Calculated properties

With r2SCAN, we obtain for O$_{5}$SbTa (Cmmm) (remark: doubtful: it includes the strain energy of another functional's geometry) a formation enthalpy of -2.1 eV/atom.

Calculations on Sc$_{2}$Se$_{3}$ (R$\bar{3}$m) with r2SCAN+rVV10 yield an electron effective mass of 0.55 m0.

With PET-MAD-S 1.6 (machine-learned potential), we obtain for ZrTaN2 (P-6m2) (-1.5% uniaxial strain along [11-20]) a total energy per atom referenced to zero strain of 3.624 meV/atom and a stress along the uniaxial loading direction (positive for tension) of -6.975 GPa.

Calculations on La5LuO9 (R3) with MACE-MPA-0 (machine-learned potential) yield a single-crystal elastic constant C11 of 164.8 GPa, a single-crystal elastic constant C12 of 114.1 GPa, a single-crystal elastic constant C13 of 57.58 GPa, a single-crystal elastic constant C33 of 115.7 GPa and a single-crystal elastic constant C44 of 37.97 GPa.

With PET-OMat-S (machine-learned potential), we obtain for Au$_{2}$CuIn$_{3}$Sn$_{6}$ (P3m1) (biaxial ε$_{∥}$ = -0.8%, (0001) plane) a total energy per atom referenced to zero strain of 0.445 meV/atom and an average in-plane stress (tensile positive) of -0.333 GPa.

With MACE-MPA-0 (machine-learned potential), we obtain for ZrTiWN3 (P3m1) a softest optical mode frequency at q = 0 (negative if unstable) of 68.45 1/cm.

With r2SCAN+D3(BJ), we obtain for MgPb (P4/mmm) ((001) biaxial strain, ε$_{∥}$ = +3.6%, ε$_{⊥}$ = 0) (remark: doubtful: it relaxed to a cell whose proportions differ from the given one's by over 8%) a computed electronic band gap of 0.0 eV.

With PBEsol, we obtain for GaInPSb (Pmm2) (biaxial ε$_{∥}$ = +1.6%, (010) plane) a total energy per atom referenced to zero strain of 4.702 meV/atom and an average in-plane stress (tensile positive) of 1.783 GPa.

With SevenNet-0+D3(BJ) (machine-learned potential), we obtain for In3Ga3S2Se4 (Cm) (-2.25% biaxial strain in the (001) plane) a mean atomic volume of 25 Å³/atom.

With PBEsol, we obtain for AlGaN$_{2}$ (R$\bar{3}$m) (biaxial ε$_{∥}$ = -1%, (0001) plane) a mean atomic volume of 9 Å³/atom.

With PBEsol, we obtain for BaMg$_{4}$ (I4/mmm) (lattice fixed to that of BaAl$_{4}$) an electronic DOS in a window of about ±0.2 eV centered on the Fermi energy of 1.060 states/eV per atom.

Calculations on GaIn$_{4}$N$_{6}$Sc (P3m1) (biaxial ε$_{∥}$ = +0.5%, (0001) plane) with LDA yield a length of lattice vector a of 3.471 Å, a c-axis lattice parameter of 16.45 Å, a volumetric mass density of 6.368 g cm⁻³, an average nearest-neighbour interatomic distance of 2.074 Å, a d$_{min}$(In–first shell) of 2.123 Å and a longest In bond length in the first coordination shell of 2.172 Å.